DFT results

Compound & Space group & System & Functional & Result & experiment \\
\hline
ZrAl & P4/mmm, No. 123 & - & r2SCAN & ħω_p (intraband, unscreened) 5.45 eV; minimum Drude plasma frequency over polarization directions 4.76 eV; lowest plasmon frequency 16.27 eV; α$_s$ (opaque sample) 44 %; daylight transmittance of a 10 nm film 28 %; energy width ΔE of the hyperbolic window 0.00 eV & - \\
SrAg$_3$O$_4$ & Pm$\bar{3}$n, No. 223 & - & r2SCAN & spectral reflectance R(λ) at 450 nm 30 %; spectral reflectance R(λ) at 550 nm 26 %; spectral reflectance R(λ) at 633 nm 17 %; spectral reflectance R(λ) at 650 nm 13 % & - \\
Ca$_2$Rh$_2$As & Fdd2, No. 43 & - & r2SCAN & CIELAB lightness L* 72; a* (CIELAB colour) 2; yellowness (b*) -1; C* 2 & - \\
BaHgSn$_2$Br$_8$ & P$\bar{1}$, No. 2 & 119Sn Mössbauer parameters & r2SCAN+rVV10 & Sn IS vs. CaSnO$_3$ or SnO$_2$ 3.93 mm/s; Mössbauer quadrupole splitting of tin 0.53 mm/s; tin electric field gradient (V$_{zz}$) -6.32 ×10²¹ V/m²; (V$_{xx}$ − V$_{yy}$)/V$_{zz}$ at the Sn site 0.13 & - \\
K$_3$WF$_8$ & Cmc2$_1$, No. 36 & - & r2SCAN+U & hole mass along the b-axis 44 m₀ & - \\
Fe$_2$CoZn & P4/mmm, No. 123 & - & r2SCAN & spectral reflectance R(λ) at 450 nm 57 %; spectral reflectance R(λ) at 550 nm 62 %; spectral reflectance R(λ) at 633 nm 66 %; spectral reflectance R(λ) at 650 nm 67 % & - \\
Pa2AgAl3 & P63/mmc & - & r2SCAN & 6d-projected electron count per Pa site in the occupied bands 3.3; barycentre of the filled part of the Pa 6d band referenced to the Fermi energy -2.49 eV; 5f-projected electron count per Pa site in the occupied bands 1.7; barycentre of the filled part of the Pa 5f band referenced to the Fermi energy -0.85 eV; 4d-projected electron count per Ag site in the occupied bands 9.6; barycentre of the filled part of the Ag 4d band referenced to the Fermi energy -5.73 eV & - \\
Rb$_3$Ce$_3$ZrSe$_8$ & R$\bar{3}$m, No. 166 & - & r2SCAN+rVV10 & mean Bader effective charge Q$_B$ of Rb 0.80 e; mean Bader effective charge Q$_B$ of Ce 1.81 e; mean Bader effective charge Q$_B$ of Zr 2.09 e; mean Bader effective charge Q$_B$ of Se -1.24 e & - \\
BaNiRhZn & R3m, No. 160 & - & r2SCAN & optical dielectric constant (real part, 633 nm) 1.4; imaginary part of the dielectric function at 633 nm 15 & - \\
NiPt & R-3m & - & HSE06 & computed band gap 0.00 eV & Pt0.5Ni0.5 (alloy, disordered fcc, Fm-3m): band gap 0 eV (a metal, no gap) \\
Co$_5$PdS$_8$ & F$\bar{4}$3m, No. 216 & - & HSE06 & computed single-spin-channel band gap 1.48 eV & - \\
Sr$_3$NiRhO$_6$ & R$\bar{3}$c, No. 167 & - & r2SCAN+U & linear pressure coefficient of E$_g$ -7.1 meV/GPa; computed band-gap deformation potential dE_g/d ln V 0.85 eV; computed V(∂E$_g$^dir/∂V) 0.79 eV; logarithmic volume derivative of the magnetic moment 0.46; inverse volume compressibility 119 GPa & - \\
YHfCo$_4$ & F$\bar{4}$3m, No. 216 & - & r2SCAN & C$_{abs}$/V of a small sphere in water (400–700 nm) 11 μm²/μm³; C$_{abs}$/V of a small sphere in water (700–1350 nm) 3.5 μm²/μm³ & - \\
CaHoCuSe$_3$ & Cmcm, No. 63 & - & r2SCAN & electron effective mass along [100] 0.35 m₀; conduction-band effective mass along c 1.1 m₀; conduction-band effective mass along b 1.4 m₀ & - \\
HfCu$_3$Si$_2$ & C2/m, No. 12 & - & r2SCAN & stiffness coefficient c$_{44}$ 70.8 GPa; stiffness coefficient c$_{55}$ 79.7 GPa; stiffness coefficient c$_{66}$ 88.0 GPa; stiffness coefficient c$_{15}$ -29.8 GPa; stiffness coefficient c$_{25}$ 8.9 GPa; stiffness coefficient c$_{35}$ 14.8 GPa & - \\
HgIn4SnS8 & R3m & 119Sn Mössbauer spectrum & r2SCAN & Sn IS vs. CaSnO$_3$ or SnO$_2$ 3.79 mm/s; Mössbauer quadrupole splitting of tin 0.25 mm/s; tin electric field gradient (V$_{zz}$) -3.05 ×10²¹ V/m²; (V$_{xx}$ − V$_{yy}$)/V$_{zz}$ at the Sn site 0.00 & - \\
LaYPtZn & Amm2, No. 38 & - & r2SCAN & energy width ΔE of the hyperbolic window 0.00 eV; average interband ε₂ between 800 and 2500 nm 42 & - \\
LaRuAsO & P4/nmm, No. 129 & - & r2SCAN & optical dielectric constant (real part, 633 nm) 13; imaginary part of the dielectric function at 633 nm 22 & - \\
ordered Y$_2$CTe$_{0.5}$S$_{0.5}$ & P$\bar{6}$m2, No. 187 & - & HSE06 & computed band gap 0.00 eV & - \\
La$_3$Au$_4$Ga$_2$ & C2/m, No. 12 & - & r2SCAN & mean Bader effective charge Q$_B$ of La 1.60 e; mean Bader effective charge Q$_B$ of Au -1.16 e; mean Bader effective charge Q$_B$ of Ga -0.08 e & - \\
Sr$_2$MgGa$_4$Al$_3$ & P$\bar{4}$m2, No. 115 & - & r2SCAN & distance between the nearest gallium and aluminum atoms 2.55 angstrom; distance between the nearest magnesium and gallium atoms 2.71 angstrom; distance between the nearest strontium and aluminum atoms 3.37 angstrom & - \\
Sc$_3$RhPdGa$_3$Ge & P$\bar{6}$, No. 174 & - & r2SCAN & 4p-projected electron count per Ge site in the occupied bands 3.2; barycentre of the filled part of the Ge 4p band referenced to the Fermi energy -2.92 eV & - \\
C13H18N2O & P21 & - & r2SCAN+SOC & spin splitting of the valence band 0.00 meV; conduction band spin-splitting energy 0.00 meV & - \\
Pb$_2$CdO$_2$Cl$_2$ & C2/m, No. 12 & - & r2SCAN+rVV10 & mean Pb Bader volume 24.5 Å^3; mean Cd Bader volume 15.2 Å^3; mean O Bader volume 13.7 Å^3; mean Cl Bader volume 29.0 Å^3 & - \\